First-principles data

Mg4ZnIn3 (P4/mmm) by r2SCAN → permittivity at 633 nm (ε1) -30, permittivity at 633 nm (ε2) 29
TiNb4Mo3 (Pmmm) by r2SCAN → permittivity at 633 nm (ε1) -4.0, permittivity at 633 nm (ε2) 25